DFT results

At the r2SCAN+rVV10 level, the reaction SiH4(g) → SiH3* + H* (dissociative adsorption) at the two atoms of one dimer (bare Si and bare Si) on clean Si(001)-(2×1) under −3.0% biaxial strain (2.22 nm² simulation cell) shows a zero-point energy correction to the activation energy from the adsorbed state of -0.02 eV, a zero-point correction to E_TS, with the separated reactants as the zero of energy of 0.02 eV, a zero-point correction to E_ads before reaction of 0.04 eV and a ΔZPE of reaction (separated reactants → product) of 0.06 eV. According to r2SCAN+rVV10, the reaction O-Hf(C5H5)(NMe2)2* + H2S → O-Hf(C5H5)(NMe2)(SH)* + HNMe2 (co-reactant's ligand exchange; following O-H* + HfCp(NMe2)3 → O-Hf(C5H5)(NMe2)2* + HNMe2; the grafted Hf is bonded to one O of the surface) on hydroxylated α-cristobalite SiO2(101) with 4.9 single silanols per nm² (1.63 nm² simulation cell) has a zero-point energy correction to the activation energy from the adsorbed state of -0.07 eV, a zero-point correction to E_TS, with the separated reactants as the zero of energy of 0.00 eV, a zero-point correction to E_ads before reaction of 0.07 eV and a ZPE contribution to the overall reaction energy, with reactants and products both at infinite separation of 0.11 eV.